Calculations on PdPt5GeSi5 in Pmm2 with MACE-MPA-0 (machine-learned potential) yield an isotropic shear modulus μ (Hill approximation) of 65.14 GPa, a Young's modulus (Voigt–Reuss–Hill average) of 174.2 GPa, a C11 of 224.8 GPa, a C12 of 145.3 GPa, a C13 of 126.5 GPa and a C33 of 388.5 GPa.